Calculated properties

Q: What does r2SCAN+rVV10 give for LaZnInSe3 in Pnma?
A: The quadrupole coupling size (Zn) is 8.36 MHz, the highest NQR line (Zn) is 2.23 MHz, the field gradient Vzz (In) is -0.44 ×10²¹ V/m², the field gradient's asymmetry (In) is 0.26, the quadrupole coupling size (In) is 8.15 MHz and the highest NQR line (In) is 1.35 MHz.

Q: What does DFT (r2SCAN) give for tetragonal Y5Al2As in I4/mcm?
A: The quadrupole coupling size (As) is 44.6 MHz and the highest NQR line (As) is 22.3 MHz.

Task: estimate the DFT (r2SCAN) result for CuGa2 in I4/mcm.
Answer: quadrupole coupling size (Ga) 13.5 MHz and highest NQR line (Ga) 7.20 MHz

Q: What does r2SCAN+rVV10 give for Ca2Bi4Sb in I4/mmm?
A: The quadrupole coupling size (Bi) is 701 MHz, the highest NQR line (Bi) is 108 MHz, the field gradient Vzz (Sb) is 15.3 ×10²¹ V/m², the field gradient's asymmetry (Sb) is 0.00, the quadrupole coupling size (Sb) is 201 MHz and the highest NQR line (Sb) is 60.4 MHz.

Task: estimate the DFT (r2SCAN) result for rhombohedral ScMg2Co9 in R-3m.
Answer: quadrupole coupling size (Mg) 0.839 MHz and highest NQR line (Mg) 0.252 MHz

Task: estimate the DFT (r2SCAN) result for NbCoB4 in P6/mmm.
Answer: quadrupole coupling size (Co) 43.8 MHz, highest NQR line (Co) 9.39 MHz, field gradient Vzz (B) 0.64 ×10²¹ V/m², field gradient's asymmetry (B) 0.00, quadrupole coupling size (B) 0.628 MHz and highest NQR line (B) 0.314 MHz

Q: What does DFT (r2SCAN) give for orthorhombic Sr(BF4)Br in Pmn21?
A: The quadrupole coupling size (B) is 0.220 MHz, the highest NQR line (B) is 0.113 MHz, the field gradient Vzz (Br) is 5.27 ×10²¹ V/m², the field gradient's asymmetry (Br) is 0.18, the quadrupole coupling size (Br) is 39.3 MHz and the highest NQR line (Br) is 19.8 MHz.

Q: What does DFT (r2SCAN) give for orthorhombic Fe2CoAl in Pmmm?
A: The quadrupole coupling size (Al) is 2.82 MHz and the highest NQR line (Al) is 0.844 MHz.

Q: What does DFT (r2SCAN) give for orthorhombic V6ZnGa in Amm2?
A: The quadrupole coupling size (Ga) is 1.50 MHz and the highest NQR line (Ga) is 0.755 MHz.

Q: What does r2SCAN+U give for trigonal Sr3CrSb2O9 in P-3m1?
A: The quadrupole coupling size (Sb) is 18.6 MHz and the highest NQR line (Sb) is 5.58 MHz.

Task: estimate the r2SCAN+rVV10 result for hexagonal Na3Ca3GaSb4 in P63mc.
Answer: quadrupole coupling size (Ca) 0.771 MHz, highest NQR line (Ca) 0.160 MHz, field gradient Vzz (Ga) 2.63 ×10²¹ V/m², field gradient's asymmetry (Ga) 0.00, quadrupole coupling size (Ga) 10.9 MHz and highest NQR line (Ga) 5.44 MHz

Task: estimate the DFT (r2SCAN) result for rhombohedral Y8As3NSe4 in R-3m.
Answer: quadrupole coupling size (N) 0.216 MHz and highest NQR line (N) 0.162 MHz